Simulation summary

We ran r²SCAN+rVV10 on P-6m2 WN(10-10) on P4/nmm BaZrN2(001) (remark: this method failed a lab check: work of separation) and found that its W$_{sep}$ is 0.95 J/m2. When LiTa$_3$O$_8$(010) (C2/c) with an AlGaN$_2$(010) (Pmc2$_1$) [wurtzite (10-10)] overlayer is calculated with r²SCAN+rVV10, the W$_{sep}$ is 2.06 J/m2, the shortest interatomic distance across the interface is 1.94 Å and the interfacial dipole energy is 0.08 eV. We ran r²SCAN+rVV10 on Pb$_2$OClF(010) (Cmme) with a Sr$_2$TiO$_4$(001) (I4/mmm) overlayer and found that its W$_{sep}$ is 0.36 J/m2, its shortest interatomic distance across the interface is 2.91 Å and its interfacial dipole energy is -0.71 eV. When Ta$_2$Ni(101) (I4/mcm) with a Sn(100) (I4$_1$/amd) overlayer is calculated with r²SCAN+rVV10, the W$_{sep}$ is 3.14 J/m2, the shortest interatomic distance across the interface is 2.52 Å and the work function of Sn minus that of Ta$_2$Ni is -0.48 eV.